Relaxed structures from a DFT study of Si on P's site at the P core of the perfect 60° dislocation in InP (F-43m)

They can include metastable forms and reference structures, such as a clean host or a free molecule. Learned potentials proposed many of the starting structures, and made any amorphous part.

The defect in the dipole's cell (In288P287Si, charge +1), relaxed in r2SCAN:
576
Lattice="19.6787 -20.5315 -0.9592 23.5939 20.5315 0.4259 0 0 16.707" pbc="T T T"
P 25.754 -0.468 -0.326
In 19.08 -2.973 -0.066
P 16.741 -3.892 0.021
P 23.931 -3.842 -0.05
In 26.344 -2.986 -0.042
P 21.712 -7.254 0.123
P 29.088 -7.179 0.149
In 24.117 -6.403 0.1
P 31.573 -3.561 0.102
P 21.508 -17.53 0.208
In 23.969 -16.655 0.203
P 24.139 -14.085 0.227
In 26.586 -13.245 0.243
P 26.638 -10.655 0.203
In 21.78 -9.817 0.201
In 29.074 -9.793 0.232
In 16.923 -6.44 0.191
In 31.515 -6.217 0.203
In 16.807 -16.694 0.265
P 16.954 -14.14 0.327
In 19.347 -13.246 0.258
P 19.38 -10.687 0.253
P 14.589 -7.403 0.332
In 12.124 -3.437 0.319
In 14.643 -9.926 0.359
In 34.202 -2.89 0.413
P 11.522 -0.934 0.36
P 12.245 -10.731 0.523
In 9.813 -6.711 0.634
P 42.139 -0.468 0.582
In 37.473 0.432 0.614
P 34.999 -0.414 0.694
P 7.391 -7.368 0.752
P 9.801 -4.224 0.811
P 37.999 2.952 0.765
In 5.296 -2.94 0.886
In 33.445 4.058 0.939
In 35.856 7.283 0.882
P 33.437 6.563 0.997
P 5.889 -0.444 1.089
In 1.315 0.472 1.106
P 31.087 3.178 1.069
In 31.003 10.648 1.094
In 8.291 0.492 1.152
Si 9.17 2.911 1.209
In 28.652 7.338 1.172
P 28.605 9.861 1.202
In 11.711 3.597 1.336
P 11.776 6.26 1.289
P 26.303 6.417 1.306
In 14.174 7.223 1.343
P 14.208 9.837 1.273
P 21.48 9.813 1.347
In 16.643 10.679 1.336
In 23.877 10.69 1.306
P 23.938 13.245 1.341
P 16.724 13.261 1.334
In 26.327 14.146 1.285
In 26.443 3.874 1.363
P 19.113 6.395 1.399
In 21.518 7.253 1.379
In 19.17 14.095 1.37
P 19.399 16.656 1.435
P 26.5 16.695 1.373
In 21.856 17.546 1.436
P 16.862 2.963 1.485
P 24.102 2.958 1.482
In 19.272 3.835 1.496
P 14.969 -0.543 1.629
P 22.155 -0.46 1.749
P 29.315 -0.417 1.728
In 17.323 0.428 1.677
In 24.522 0.428 1.729
P 20.286 -3.849 2.05
In 22.669 -2.985 2.016
In 31.421 0.856 2.031
P 27.677 -3.797 2.083
In 15.58 -3.024 2.1
In 30.119 -2.89 2.13
P 25.371 -7.234 2.201
In 20.495 -6.403 2.207
In 27.795 -6.375 2.221
P 17.934 -17.577 2.346
In 20.35 -16.66 2.303
P 20.524 -14.101 2.342
In 22.943 -13.231 2.315
P 22.991 -10.663 2.292
P 30.274 -10.708 2.336
In 18.194 -9.832 2.346
In 25.412 -9.809 2.284
P 18.114 -7.28 2.287
P 32.728 -7.152 2.316
In 15.811 -13.259 2.428
P 13.37 -4.168 2.356
P 15.816 -10.72 2.459
In 13.417 -6.678 2.457
In 35.201 -6.384 2.46
P 35.39 -3.806 2.509
In 11.046 -9.951 2.636
In 37.908 -2.993 2.569
P 11.025 -7.441 2.707
P 11.429 -0.904 2.711
P 38.566 -0.488 2.697
In 41.018 0.427 2.678
In 34.049 0.679 2.826
In 6.257 -6.479 2.852
In 8.659 -3.224 2.856
In 36.948 3.912 2.868
P 6.285 -3.943 2.958
P 34.554 3.161 3.006
P 37.013 6.439 2.958
P 9.315 -0.753 3.143
In 32.253 7.36 3.102
P 2.443 -0.424 3.196
In 4.899 0.499 3.232
In 29.912 4.044 3.169
P 29.862 6.551 3.248
P 32.212 9.873 3.17
P 5.451 3.016 3.272
In 7.978 3.832 3.274
P 8.085 6.422 3.321
In 10.551 7.204 3.345
In 27.433 10.712 3.303
In 13 10.756 3.344
P 15.452 6.388 3.447
In 25.109 7.277 3.4
P 17.861 9.818 3.43
P 25.058 9.825 3.389
In 20.282 10.67 3.437
P 27.457 13.248 3.362
In 22.777 14.114 3.441
P 13.138 2.92 3.472
P 27.641 3.011 3.458
P 22.731 6.396 3.47
In 17.877 7.245 3.479
P 20.362 13.235 3.455
P 23.006 16.67 3.517
In 25.424 17.596 3.49
In 13.619 0.418 3.56
P 20.517 2.971 3.603
In 15.58 3.812 3.552
In 22.898 3.844 3.559
P 18.548 -0.454 3.808
In 20.925 0.434 3.809
In 28.072 0.501 3.778
P 25.754 -0.468 3.852
P 23.932 -3.842 4.13
In 19.074 -2.972 4.124
In 26.344 -2.985 4.136
P 16.729 -3.878 4.226
P 21.713 -7.254 4.303
P 29.089 -7.178 4.329
In 24.119 -6.403 4.279
P 31.574 -3.561 4.28
In 12.038 -3.227 4.251
P 21.498 -17.529 4.395
In 16.807 -16.692 4.443
In 23.949 -16.645 4.39
P 24.133 -14.08 4.411
In 19.347 -13.245 4.436
In 26.574 -13.227 4.433
P 19.382 -10.686 4.432
P 26.636 -10.644 4.389
In 21.781 -9.817 4.379
In 29.074 -9.791 4.41
In 16.918 -6.426 4.374
In 31.516 -6.217 4.381
P 16.955 -14.139 4.508
In 14.638 -9.894 4.569
P 14.578 -7.364 4.58
In 34.203 -2.89 4.591
P 12.249 -10.726 4.709
In 9.837 -6.587 4.793
P 42.143 -0.468 4.762
In 37.475 0.432 4.794
P 7.423 -7.311 4.923
P 9.78 -4.065 4.918
P 35.002 -0.414 4.873
P 37.999 2.953 4.944
In 5.368 -2.918 5.09
In 33.445 4.062 5.116
In 35.858 7.288 5.063
P 31.087 3.183 5.246
P 33.439 6.568 5.175
P 6.14 -0.437 5.27
In 8.677 0.439 5.34
In 1.318 0.47 5.289
In 31.023 10.695 5.273
P 9.225 2.948 5.399
In 28.662 7.359 5.351
P 14.208 9.842 5.449
P 28.625 9.886 5.378
In 11.79 3.683 5.538
In 26.448 3.884 5.541
P 11.77 6.3 5.465
P 26.313 6.429 5.484
In 14.193 7.231 5.522
P 21.486 9.817 5.525
In 16.645 10.682 5.513
In 23.883 10.696 5.485
P 16.725 13.264 5.511
P 23.952 13.253 5.52
In 19.172 14.096 5.547
In 26.344 14.158 5.467
P 19.115 6.395 5.576
In 21.52 7.256 5.557
P 19.402 16.657 5.613
P 26.555 16.71 5.561
In 21.86 17.546 5.615
P 14.84 -0.525 5.714
P 16.864 2.972 5.664
P 24.107 2.965 5.66
In 19.276 3.834 5.676
In 17.232 0.424 5.821
P 22.161 -0.456 5.927
P 29.313 -0.416 5.906
In 24.527 0.435 5.908
P 20.285 -3.845 6.231
In 22.668 -2.981 6.194
In 31.418 0.859 6.204
P 27.677 -3.797 6.261
In 15.464 -3.013 6.259
In 30.118 -2.89 6.307
P 25.371 -7.231 6.383
In 20.494 -6.399 6.384
In 27.795 -6.375 6.4
P 17.93 -17.577 6.525
In 20.343 -16.657 6.486
P 20.522 -14.099 6.522
In 22.938 -13.227 6.498
P 22.991 -10.661 6.472
P 30.274 -10.708 6.516
In 18.195 -9.824 6.522
In 25.41 -9.805 6.469
P 18.114 -7.273 6.465
P 32.729 -7.154 6.493
P 13.14 -3.9 6.496
In 15.81 -13.256 6.606
P 15.822 -10.719 6.643
In 13.342 -6.443 6.62
In 35.202 -6.385 6.638
P 35.392 -3.807 6.687
In 37.911 -2.993 6.747
In 11.048 -9.897 6.799
P 11.007 -7.38 6.868
P 38.569 -0.488 6.876
In 41.023 0.425 6.858
In 6.288 -6.434 7.034
In 34.045 0.68 7
In 36.946 3.914 7.045
In 8.784 -3.143 7.09
P 37.014 6.44 7.135
P 6.391 -3.895 7.155
P 34.552 3.162 7.183
P 2.499 -0.427 7.349
In 29.915 4.053 7.346
In 32.259 7.38 7.277
P 32.22 9.896 7.345
In 4.984 0.465 7.372
P 5.483 3 7.425
P 29.869 6.562 7.425
P 9.563 -0.711 7.459
In 7.989 3.804 7.485
P 8.102 6.389 7.478
In 10.559 7.208 7.545
In 27.446 10.731 7.479
In 13.002 10.755 7.524
P 27.486 13.271 7.54
P 13.147 2.877 7.633
P 27.645 3.017 7.635
P 15.455 6.39 7.627
P 22.735 6.4 7.647
In 25.114 7.285 7.576
P 17.863 9.821 7.607
P 25.07 9.835 7.565
In 20.284 10.673 7.614
P 20.366 13.237 7.632
In 22.783 14.116 7.617
In 15.565 3.812 7.722
In 22.898 3.846 7.736
In 17.88 7.248 7.655
P 23.02 16.672 7.691
In 25.441 17.597 7.662
In 13.594 0.316 7.76
P 20.517 2.973 7.782
P 25.755 -0.464 8.031
P 18.511 -0.446 7.954
In 20.898 0.431 7.97
In 28.073 0.506 7.956
P 23.93 -3.834 8.307
In 19.031 -2.965 8.281
In 26.344 -2.981 8.313
P 16.681 -3.869 8.367
P 21.712 -7.248 8.479
P 29.088 -7.184 8.507
In 16.9 -6.414 8.541
In 24.116 -6.393 8.455
P 31.572 -3.564 8.456
P 21.518 -17.533 8.56
In 16.8 -16.692 8.618
In 23.974 -16.662 8.56
P 24.139 -14.093 8.582
In 26.585 -13.259 8.604
In 19.342 -13.238 8.611
P 19.381 -10.681 8.607
P 26.641 -10.669 8.56
In 21.778 -9.81 8.555
In 29.074 -9.798 8.593
In 31.515 -6.221 8.559
P 11.443 -0.653 8.627
P 16.954 -14.14 8.681
In 14.618 -9.843 8.714
P 14.538 -7.304 8.693
In 12.073 -3.11 8.703
In 34.199 -2.891 8.766
P 12.241 -10.704 8.87
P 42.171 -0.47 8.929
In 9.816 -6.606 8.982
P 34.995 -0.415 9.047
In 37.467 0.432 8.966
P 7.407 -7.325 9.107
P 9.809 -4.114 9.142
P 37.995 2.951 9.119
In 35.857 7.307 9.232
In 5.368 -2.929 9.273
In 33.447 4.069 9.291
P 33.441 6.576 9.348
In 1.361 0.462 9.446
P 31.089 3.187 9.422
P 6.077 -0.448 9.488
In 8.603 0.402 9.548
In 28.658 7.356 9.527
In 31.015 10.688 9.451
P 9.225 2.91 9.574
P 11.772 6.273 9.645
P 14.207 9.837 9.628
P 28.618 9.881 9.556
In 26.348 14.156 9.643
In 11.796 3.638 9.694
In 26.446 3.882 9.718
P 26.31 6.426 9.66
In 14.188 7.225 9.701
In 21.522 7.259 9.733
P 21.488 9.818 9.701
In 16.645 10.679 9.69
In 23.886 10.697 9.66
P 16.727 13.262 9.688
P 23.956 13.253 9.696
In 19.174 14.096 9.723
P 26.556 16.705 9.738
P 16.862 2.972 9.835
P 24.105 2.963 9.836
P 19.117 6.401 9.753
P 19.409 16.657 9.788
In 21.871 17.546 9.787
P 14.935 -0.528 9.922
In 19.27 3.84 9.85
In 17.281 0.428 10.026
P 22.139 -0.454 10.098
P 29.317 -0.414 10.081
In 24.511 0.431 10.081
P 20.265 -3.841 10.388
P 27.678 -3.796 10.436
In 22.651 -2.979 10.363
In 31.42 0.864 10.384
In 15.507 -3.003 10.458
In 30.12 -2.888 10.483
In 20.345 -16.657 10.646
P 22.991 -10.66 10.641
In 25.409 -9.802 10.631
P 18.103 -7.269 10.63
P 25.371 -7.229 10.551
In 20.483 -6.394 10.555
In 27.796 -6.373 10.576
P 17.932 -17.58 10.691
P 20.522 -14.099 10.69
In 22.937 -13.226 10.663
P 30.274 -10.723 10.695
In 18.189 -9.82 10.695
P 32.727 -7.159 10.67
In 15.806 -13.245 10.77
P 15.81 -10.705 10.784
In 13.364 -6.51 10.813
In 35.199 -6.388 10.813
P 13.23 -3.99 10.772
P 35.388 -3.809 10.86
In 37.906 -2.995 10.916
In 11.046 -9.914 10.978
P 11.012 -7.404 11.045
P 38.566 -0.49 11.042
In 41.019 0.424 11.012
In 6.282 -6.44 11.218
In 34.048 0.682 11.177
In 36.946 3.919 11.218
P 6.378 -3.903 11.347
In 8.774 -3.163 11.271
P 37.011 6.446 11.303
P 34.553 3.164 11.357
P 2.479 -0.428 11.544
In 29.914 4.05 11.523
In 32.257 7.373 11.453
P 32.216 9.886 11.521
In 4.959 0.462 11.584
P 5.477 2.996 11.612
P 29.866 6.558 11.601
P 9.531 -0.727 11.708
In 7.988 3.783 11.657
P 8.103 6.374 11.659
In 10.564 7.186 11.726
P 25.067 9.833 11.742
In 13 10.748 11.703
In 27.443 10.727 11.657
P 27.48 13.266 11.72
P 13.141 2.858 11.805
P 27.643 3.014 11.811
P 15.451 6.38 11.805
P 22.733 6.399 11.824
In 17.875 7.242 11.832
In 25.112 7.283 11.753
P 17.861 9.816 11.784
In 20.282 10.67 11.79
P 20.365 13.235 11.808
In 22.782 14.115 11.792
In 25.444 17.593 11.842
In 13.568 0.292 11.891
In 15.558 3.799 11.892
In 22.896 3.845 11.912
P 23.021 16.67 11.868
P 20.515 2.972 11.955
In 28.07 0.503 12.129
P 18.524 -0.45 12.163
P 25.751 -0.466 12.201
In 20.905 0.432 12.163
P 23.926 -3.84 12.473
In 19.055 -2.969 12.466
In 26.34 -2.984 12.485
P 21.709 -7.252 12.647
In 24.114 -6.401 12.627
P 16.712 -3.875 12.563
P 31.574 -3.561 12.633
P 21.498 -17.529 12.728
In 23.95 -16.641 12.729
P 24.132 -14.076 12.75
P 26.636 -10.643 12.724
In 21.779 -9.815 12.727
P 29.089 -7.18 12.681
In 16.911 -6.42 12.723
In 31.516 -6.218 12.734
In 16.807 -16.694 12.788
P 16.954 -14.14 12.844
In 19.346 -13.244 12.785
In 26.573 -13.225 12.762
P 19.38 -10.685 12.776
In 29.076 -9.794 12.766
P 11.444 -0.678 12.809
In 14.633 -9.893 12.891
P 14.57 -7.365 12.87
In 12.067 -3.135 12.878
In 34.203 -2.89 12.942
P 12.245 -10.725 13.045
P 42.127 -0.47 13.099
In 37.477 0.433 13.14
In 9.822 -6.632 13.156
P 35.003 -0.414 13.222
P 7.408 -7.34 13.284
P 9.808 -4.142 13.321
P 37.999 2.954 13.292
In 35.856 7.29 13.409
In 5.365 -2.928 13.461
In 33.445 4.061 13.467
P 33.438 6.566 13.524
In 1.295 0.474 13.607
P 31.088 3.179 13.596
In 31.012 10.675 13.627
P 6.076 -0.45 13.699
In 28.657 7.349 13.703
P 28.615 9.874 13.733
In 8.632 0.39 13.812
P 9.212 2.904 13.758
P 11.772 6.249 13.83
P 26.308 6.423 13.837
P 14.204 9.828 13.806
In 23.88 10.693 13.837
In 26.341 14.152 13.821
In 11.785 3.6 13.872
In 26.445 3.88 13.894
P 19.111 6.39 13.929
In 14.182 7.213 13.877
In 21.516 7.253 13.909
P 21.483 9.813 13.877
In 16.64 10.674 13.867
P 23.949 13.249 13.874
P 16.722 13.257 13.864
In 19.168 14.092 13.897
P 26.553 16.701 13.921
P 16.857 2.956 14.007
P 24.104 2.962 14.012
In 19.265 3.827 14.024
P 19.394 16.654 13.961
In 21.85 17.543 13.955
P 14.865 -0.548 14.146
In 17.237 0.406 14.212
P 22.159 -0.459 14.276
P 29.313 -0.417 14.255
In 24.525 0.431 14.258
In 22.669 -2.985 14.541
P 20.288 -3.849 14.568
P 27.674 -3.797 14.61
In 15.526 -3.006 14.644
In 31.421 0.854 14.553
P 25.369 -7.234 14.728
In 20.495 -6.402 14.733
In 30.117 -2.89 14.658
In 20.349 -16.661 14.829
In 22.941 -13.229 14.846
P 22.989 -10.661 14.819
In 25.41 -9.809 14.812
P 18.116 -7.281 14.807
P 32.728 -7.154 14.846
In 27.793 -6.374 14.75
P 17.932 -17.575 14.871
P 20.523 -14.101 14.87
In 15.814 -13.271 14.947
P 30.276 -10.714 14.867
In 18.196 -9.833 14.871
P 13.271 -4.069 14.893
P 15.824 -10.736 14.963
In 13.378 -6.589 14.971
In 35.201 -6.385 14.99
P 35.39 -3.807 15.038
In 37.908 -2.993 15.097
In 11.047 -9.945 15.154
P 11.012 -7.436 15.221
P 38.566 -0.488 15.225
In 41.019 0.427 15.203
In 6.278 -6.457 15.39
In 34.049 0.678 15.351
In 36.947 3.911 15.395
P 6.382 -3.922 15.524
In 8.795 -3.234 15.466
P 34.553 3.16 15.534
P 37.012 6.437 15.483
In 32.254 7.359 15.629
P 2.399 -0.423 15.697
In 4.837 0.509 15.699
In 29.913 4.04 15.699
P 32.213 9.87 15.697
P 5.453 3.017 15.761
In 7.982 3.841 15.843
P 8.086 6.429 15.803
P 29.863 6.548 15.777
In 27.438 10.72 15.833
In 10.556 7.194 15.899
In 25.109 7.28 15.929
P 25.062 9.829 15.919
In 13 10.754 15.878
P 27.474 13.258 15.897
P 9.543 -0.823 16.047
P 13.144 2.851 16.012
P 27.641 3.009 15.987
P 15.447 6.372 15.983
P 22.731 6.396 16
In 17.87 7.237 16.007
P 17.857 9.811 15.96
In 20.277 10.666 15.966
P 20.356 13.23 15.983
In 22.77 14.11 15.967
P 22.99 16.666 16.039
In 25.401 17.593 16
P 20.514 2.97 16.132
In 15.566 3.791 16.067
In 22.895 3.844 16.088
In 13.675 0.339 16.215
P 18.545 -0.457 16.322
In 20.921 0.431 16.33
In 28.073 0.5 16.308
